Calculated properties

| compound | space group | system | functional | remark | CBM depth below vacuum [eV] |
|---|---|---|---|---|---|
| B4C2SeS | - | sheet | PBE | doubtful | 3.2 |
| ordered Mg₀.₅Zn₀.₅Se (11-20) | R3m | 12.2-Å-thick slab | PBEsol | - | 3.9 |
| MgIn2Se4 | R-3m | sheet, 1 layer | PBEsol+D3 | - | 4.5 |
| sodium tetrathiostannate (Na₄SnS₄) | P-42₁c | (001) face, 3.5-Å-thick slab | HSE06@PBE | - | 3.3 |